Calculated properties

Si on W's site beside a vacancy of S in free-standing monolayer 2H-WS2
functional: r²SCAN+rVV10
charge state with the lowest formation energy at midgap EF: 0.00 e